First-principles data

compound, symmetry, system, theory, remark, result
Co2GaGe, "Fm-3m, cubic", -, LDA, -, density of states within about 0.2 eV of the Fermi level 0.549 states/eV per atom; mean Fermi velocity 3.517 10⁵ m/s; spin polarisation near the Fermi level 6.48 %; largest spin moment on one atom 0.565 μB
plutonium diselenide, "P4/nmm, tetragonal", under biaxial strain of +1% in the (001) plane, TASK, -, density of states within about 0.2 eV of the Fermi level 0.907 states/eV per atom; spin polarisation near the Fermi level 85.66 %; largest spin moment on one atom 5.167 μB
Rb2CoF6, "Fm-3m, cubic", -, PBEsol, -, density of states within about 0.2 eV of the Fermi level 0.896 states/eV per atom; spin polarisation near the Fermi level -100 %; largest spin moment on one atom 0.801 μB
Mg5PdIn2, "I4/mmm, tetragonal", under biaxial strain of -1% in the (001) plane, r2SCAN, doubtful, density of states within about 0.2 eV of the Fermi level 0.306 states/eV per atom
Hf3Sn, Cmcm, -, PBEsol, -, density of states within about 0.2 eV of the Fermi level 0.727 states/eV per atom
Ti2Rh2In, "P4/mbm, tetragonal", lattice fixed to that of Ti2Co2In, vdW-DF-cx, -, density of states within about 0.2 eV of the Fermi level 0.633 states/eV per atom
SrZrSb, "I4/mmm, tetragonal", under biaxial strain of +3.6% in the (001) plane, TM, -, "density of states within about 0.2 eV of the Fermi level 1.103 states/eV per atom; energy relative to the unstrained cell 21.77 meV/atom; mean in-plane stress, positive in tension 3.197 GPa"
Sn6SiGe3, "Imm2, orthorhombic", 2 GPa, r2SCAN, -, density of states within about 0.2 eV of the Fermi level 0.060 states/eV per atom
LaAu2PdGa2, "P-3m1, trigonal", -, LDA, -, density of states within about 0.2 eV of the Fermi level 0.404 states/eV per atom
Ti2Te, "P63/mmc, hexagonal", -, LDA, -, density of states within about 0.2 eV of the Fermi level 0.649 states/eV per atom
Mg2Y3Tl, "P-3m1, trigonal", -, mBEEF, -, density of states within about 0.2 eV of the Fermi level 0.726 states/eV per atom
Ba2MgAgAl4, "C2/m, monoclinic", "ε_[010] = +0.8%, uniaxial", PBEsol, -, "density of states within about 0.2 eV of the Fermi level 0.714 states/eV per atom; energy relative to the unstrained cell 0.356 meV/atom; uniaxial stress, positive in tension 0.502 GPa"
RbHf2Cl6, "P-31m, trigonal", -, PBEsol, -, density of states within about 0.2 eV of the Fermi level 0.847 states/eV per atom
ZnTi2Te4, C2/m, -, r2SCAN, -, density of states within about 0.2 eV of the Fermi level 0.806 states/eV per atom; shear modulus (Hill average) 24.38 GPa; Young's modulus (Hill average) 63.16 GPa; Poisson's ratio (Hill average) 0.295; longitudinal speed of sound in a polycrystal 3.631 km/s; transverse speed of sound in a polycrystal 1.957 km/s
V3Al2C2N3, "R3m, rhombohedral", under biaxial strain of -1% in the (10-10) plane, PBEsol, -, "density of states within about 0.2 eV of the Fermi level 0.369 states/eV per atom; energy relative to the unstrained cell 3.580 meV/atom; mean in-plane stress, positive in tension -6.655 GPa"
HfFeMg4, F-43m, -, r2SCAN, not the ground state, density of states within about 0.2 eV of the Fermi level 0.566 states/eV per atom; spin polarisation near the Fermi level -0.11 %; largest spin moment on one atom 3.121 μB